CdGa₄Bi₄S (space group No. 160) by r²SCAN+rVV10 => formation energy per atom -0.14 eV atom⁻¹
SrIrP (space group No. 198) by r²SCAN => formation energy per atom -1.13 eV atom⁻¹
Zr₄Pd₂N (space group No. 227) by r²SCAN => formation energy per atom -1.01 eV atom⁻¹
pyrite-type MgTe2 (space group Pa-3) by r²SCAN => formation energy per atom -0.71 eV atom⁻¹
Cd(C5H3O2N2)(N3) (space group P21/c) by r²SCAN+D4 => formation energy per atom -0.15 eV atom⁻¹
Ti3SiN2 (space group P63/mmc) by r²SCAN => formation energy per atom -1.52 eV atom⁻¹
Cu7Ga (space group Fm-3m) by r²SCAN => formation energy per atom -0.05 eV atom⁻¹
CdIn₂GeN₄ (space group No. 31) by r²SCAN => formation energy per atom -0.10 eV atom⁻¹